First-principles data

Crystal  Symmetry  Functional  Volume [Å³ per atom]
monoclinic MgB₂O₄  C2/c  DFT (LDA)  7.6
triclinic IrP₃O₉  P1̄  r2SCAN+rVV10  13.4
tetragonal Al₂SiTe  I4̄2d  r2SCANh  26.3
monoclinic GaAl₂As₃  Cc  r2SCANh  22.7